Calculated properties

At the HSE level, N interstitial defect near the interface between SiO2 and the underlying Si3N4 (3.1 Å past interface 1 into the amorphous Si3N4, for q = +1 bound to 1 N + 2 Si, for q = -3 bound to 3 Si) (remark: one site in one model; the glass itself may hold the carrier; this method missed its lab check) shows a (+1/0) charge transition level above the a-Si3N4 VBM of 0.87 eV, a trap level (+1/0) below E_C of a-Si3N4 of 3.58 eV, a (+1/0) charge transition level above the a-SiO2 VBM of 3.28 eV and a trap level (+1/0) below E_C of a-SiO2 of 4.19 eV.
At the LAK with a full core hole on r²SCAN geometries level, an O atom (neighbours Zn at 1.87 Å (which has 4 O), Zn at 1.97 Å (4 O), In at 2.03 Å (5 O); 3.18 Å from the defect) at an O vacancy (charge +2; the missing O was bonded to 2 In and 2 Zn; nearest metals In at 2.0 Å, In at 2.2 Å, Zn at 2.7 Å, Zn at 3.2 Å and Zn at 3.7 Å) in amorphous In-Ga-Zn oxide (In:Ga:Zn = 1:3:2) (remark: such values missed their lab check; a learned potential made the glass) shows an O K-edge onset energy relative to that of the same atom in the defect-free cell of -0.19 eV and a defect-induced shift of the same atom's O K-edge absorption centroid of 0.34 eV.
According to harmonic transition-state theory on RPBE//rev-vdW-DF2, SiH3Cl* → SiH2Cl* + H* on CoSi2(111), Si-terminated, 3.4 acac nm⁻² precoverage (1.49 nm² cell, acac: acetylacetonate) (remark: the layer has a lower arrangement that the search missed; a lower path, on which other bonds change too, may exist; a lower path may have been missed; DFT didn't follow the whole path) has a log10 of the probability of reaction per impinging gas molecule at 300 °C, provided the layer does not block it of -22.2.
According to rev-vdW-DF2, the reaction HfBr3* → HfBr2* + Br* on Si-terminated HfSi(210) (axes b < c < a) (remark: this method missed its lab check; the saddle has no imaginary mode on a rigid slab) has a reaction barrier measured from the adsorbed reactant of 0.60 eV.
At the r²SCAN+rVV10 level, the band of the umbrella of CH3 bonded to N (2 modes per cell) at the reacting site before the step NMe2* → MeN=CH2* + H* (earlier: NMe2 is adsorbed alone) on bare Mo(110) (1.1 nm² cell) (remark: such values missed their lab check in r2SCAN+rVV10) shows a lowest harmonic frequency in the band of 1419 cm^-1 and a highest harmonic frequency in the band of 1448 cm^-1.
At the r²SCAN+rVV10 level, the band of the symmetric Ru-O stretch of O bonded to C and two Ru (mixed with the skeletal bend at Ru bonded to O and 9 Ru; one mode per cell) at the reacting site after the step OMe* → H2C=O* + H* (earlier: OMe is adsorbed alone) on bare Ru(0001) (1.0 nm² cell) (remark: such values missed their lab check in r2SCAN+rVV10; the product may have lower forms) shows a harmonic wavenumber of 426 cm^-1 and a harmonic wavenumber after deuteration (H → D) of 423 cm^-1.
According to DD-RSH-CAM, an Ir_Hf center in CdI2-type hafnium disulfide has a zero-phonon line for electron capture in charge state 0 of 1.81 eV, a Franck–Condon shift for electron capture at charge 0 of 0.32 eV, a ⟨ħω⟩ (e⁻ capture, initial q = 0) of 32 meV, a lower bound to the Huang-Rhys S factor for electron capture at a centre in charge state 0 of 10.0, a classical NMP barrier (e⁻ capture, initial charge state 0) of 1.71 eV and a luminescence band maximum for radiative capture of an electron by the defect with charge 0 of 1.48 eV.
At the RPBE level, a single W adatom at an A step (with a square microfacet) of Ir(111) (remark: the same calculation in r2SCAN+rVV10 missed its lab check on metal adatoms) shows an adsorption energy of the adatom attached to the step from the lower terrace, free-atom reference (negative = bound) of -7.657 eV.
At the r²SCAN+rVV10 level, single Rh atom on freestanding 1T-ZrS2 monolayer with two S vacancies at nearest sites on opposite faces (remark: this method missed its lab check; the empty opening is metastable) shows a most favorable site energy measured from bulk rhodium of -0.38 eV.
According to HSE, the Mg_Hf–Nb_Hf pair in monoclinic hafnia (#14) (q = 0, S = 1/2, approximately C1 symmetry) (remark: this charge is never the stable one) has a combined contribution of all hafnium atoms to the net spin magnetisation of -0.03 electrons, a combined contribution of all magnesium atoms to the net spin magnetisation of 0.00 electrons, a combined contribution of all niobium atoms to the net spin magnetisation of 0.00 electrons and a combined contribution of all oxygen atoms to the net spin magnetisation of 1.03 electrons.
At the G0W0@ωB97X-D3(BJ)//ωB97X-D3(BJ) level, gaseous Ru(dmpd) (name: (2,4-dimethylpentadienyl)ruthenium) (remark: not checked against measurements) shows an ionisation energy of occupied level 1, counted from the highest, degenerate levels grouped of 5.7 eV, an ionisation energy of occupied level 2, counted from the highest, degenerate levels grouped of 6.7 eV, an ionisation energy of occupied level 3, counted from the highest, degenerate levels grouped of 7.1 eV, an ionisation energy of occupied level 4, counted from the highest, degenerate levels grouped of 7.4 eV, an ionisation energy of occupied level 5, counted from the highest, degenerate levels grouped of 7.7 eV and an ionisation energy of occupied level 6, counted from the highest, degenerate levels grouped of 8.0 eV.
According to HSE, the C_Al–Ga_Al pair in corundum (aluminum oxide) (charge +2, spin 1/2, about C1 symmetry, nucleus: O with 4 Al at 1.88 to 2.04 Å, 2.43 Å from the atom with the most spin) has a ¹⁷O HFC principal value A_ii (lowest in magnitude) of 3.60 MHz, an intermediate-magnitude principal value of the ¹⁷O hyperfine tensor of 3.74 MHz, a ¹⁷O HFC principal value A_ii (greatest in magnitude) of -82.5 MHz and a core-polarization contribution to the ¹⁷O isotropic hyperfine coupling constant of 23.9 MHz.
At the ωB97M-V/SMD//B3LYP-D4 level, the aqueous oxidation of the Si-Ge bond of Si(OH)3-Ge(GeH3)3 (a cluster model of SiGe) by H2O2 (3 further explicit waters, etchant at 1 mol/L, multistep oxidation) (remark: this method missed its lab check; the change with temperature is unreliable; ωB97M-V's barriers for Ge and SiGe are far above those from measured etch rates) shows a Δ‡G at 80 °C (greatest increase from the reactants or any preceding local minimum) of 100.2 kJ/mol and a log10 of the pseudo-first-order Eyring rate constant per bond in s⁻¹ at 80 °C and 1 mol/L etchant of -2.0.
At the r²SCAN+rVV10 level, a Pbcn TiO2 (001) slab model (α-PbO2 prototype, 6 cation layers, no substrate) (indices based on a 4.5 × 5.5 × 4.9 Å unit cell, 2×1 supercell, coverage of 3 H2O per 50 Å² on each side) (remark: not checked against measurements) shows a relative change in interlayer spacing from the bulk value for cation layers 1 and 2 (layer 1 at the surface, mean of the two faces) of -0.8 %, a relative change in interlayer spacing from the bulk value for cation layers 2 and 3 (layer 1 at the surface, mean of the two faces) of 1.1 % and a relative change in interlayer spacing from the bulk value for cation layers 3 and 4 (layer 1 at the surface, mean of the two faces) of -0.8 %.
According to r²SCAN+rVV10, a shorted capacitor with O-ended IrO2(100) electrodes on both sides of monoclinic (P21/c) ZrO2 (001) (8 cation planes thick, clamped to the polar phase's lattice, twofold axis a along the polar phase's long axis, rutile IrO2 strained to fit the film, single domain) (remark: the same calculation in HSE06 missed its lab check; an electrode reconstructed) has a Schottky barrier for electrons, averaged over the two electrodes of 2.08 eV and a Φ_Bp (mean of top and bottom interfaces) of 2.10 eV.
At the HSE level, Sr on Hf's site next to W on Hf's site in HfZrO4 (Pc) (polar orthorhombic phase, Hf and Zr in alternate (001) planes, charge +1, spin 1/2, about C1 symmetry, nucleus: O with 2 Hf at 2.02 to 2.15 Å and 1 Zr at 2.16 Å, 4.56 Å from the atom with the most spin) (remark: this charge is never the stable one) shows an a_iso(¹⁷O) of -3.02 MHz, a ¹⁷O dipolar hyperfine coupling T (A∥ = a_iso + 2T) of -3.03 MHz, a quadrupolar coupling constant χ of oxygen-17 of 1.58 MHz, a quadrupolar asymmetry parameter η_Q of 0.39, a net unpaired spin inside the atomic Voronoi polyhedron of 0.017 electrons and a p-orbital spin population in the atom's PAW sphere of 0.015 electrons.
At the r²SCAN on HSE06 geometries level, Be on C's site next to O on C's site in C (Fd-3m) (charge -1, spin 1/2, about Cs symmetry, nucleus: C with 4 C at 1.49 to 1.55 Å, 1.49 Å from the atom with the most spin) shows a net unpaired spin inside the atomic Voronoi polyhedron of -0.009 electrons.
At the r²SCAN on HSE06 geometries level, the Vac_In–H_i pair in zinc-blende indium phosphide (charge state -1, total spin 1/2, point group approx. Cs) shows a combined contribution of all hydrogen atoms to the net spin magnetisation of 0.01 electrons, a combined contribution of all indium atoms to the net spin magnetisation of 0.03 electrons and a combined contribution of all phosphorus atoms to the net spin magnetisation of 0.96 electrons.
According to ωB97M-V//ωB97X-D3(BJ), the gas-phase protolysis RuO(NH2)F3 + NH3 → RuO(NH2)2F2 + HF has an Eckart tunneling correction factor for the highest transition state at 100 °C of 1, an Eckart tunneling correction factor for the highest transition state at 200 °C of 1, an Eckart tunneling correction factor for the highest transition state at 300 °C of 1 and an Eckart tunneling correction factor for the highest transition state at 400 °C of 1.
According to PBEsol on HSE06 geometries, the Si_Hf–Vac_Hf pair in hafnon (hafnium silicate) (charge -1, spin 1/2, about C1 symmetry, nucleus: Hf with 8 O at 2.10 to 2.26 Å, 4.55 Å from the atom with the most spin) has a net unpaired spin inside the atomic Voronoi polyhedron of -0.001 electrons.
At the HSE06 on r²SCAN geometries level, an In atom (with a share of the trapped electrons; neighbours O at 2.12, 2.15, 2.18 and 2.29 Å; nearest metal Ga at 2.66 Å; 1.68 Å from the defect) at an O vacancy with one H 3.4 Å away (charge -1; as H on metal; the missing O was bonded to 3 In and 1 Zn; the metals nearest to the vacant site are Ga at 1.6 Å, In at 1.7 Å, In at 2.4 Å, Zn at 3.0 Å and In at 3.6 Å) in amorphous oxide with a metal composition of In:Ga:Zn = 2:1:1 (remark: such values missed their lab check, which had only other elements; a learned potential made the glass; metals trap two of the electrons, and in HSE06 such forms are almost never as stable as charge +1) shows a ¹¹⁵In quadrupolar coupling constant C_Q of -223 MHz and a η_Q of 0.52.
According to PBEsol on HSE06 geometries, the C_O–Sr_Zr pair in monoclinic zirconium dioxide (#14) (charge +1, spin 1/2, on the O site with 3 Zr at a mean 2.09 Å, about C1 symmetry, nucleus: Zr with 7 O at 2.02 to 2.42 Å and 1 C at 2.77 Å, 2.77 Å from the atom with the most spin) (remark: this charge is never the stable one; the isotropic part lacks core polarization) has a Zr-91 spin-dipolar hyperfine constant A_dip (A∥ = A_iso + 2A_dip) of -1.80 MHz.
According to rev-vdW-DF2, SiH2I2 adsorbed on the Si-terminated (011) surface of MnP-type RhSi (axes b < a < c) with 12.6 Si per nm² adsorbed beforehand (in-plane cell area 1.58 nm²) (remark: the search may have missed a lower arrangement of the layer) has a net atoms-in-molecules (AIM) charge of the adsorbate of -0.01 e, an adsorption-induced work function shift Δφ of -0.20 eV and an upper end of the adsorbate's harmonic vibrational spectrum of 2186 cm^-1.
At the one-shot HSE06 on r²SCAN+rVV10 orbitals and geometries level, an unsupported (0001) slab of corundum-type α-Al2O3 (space group R-3c) containing 7 cation layers (indexed on a 4.8 × 4.8 × 13.0 Å cell, 2×2 supercell, clean, 1 In substituting for Al per 78 Å² cell in the second cation layer) (remark: not checked against measurements; the k-mesh can miss a band edge) shows an ionization energy of the surface near the dopants of 7.25 eV, an IP (far surface) of 7.37 eV, an electron affinity (EA) at the face closest to the dopants of 1.30 eV, an electron affinity of the far surface of 1.42 eV and a computed energy gap (counting any surface states) of 5.96 eV.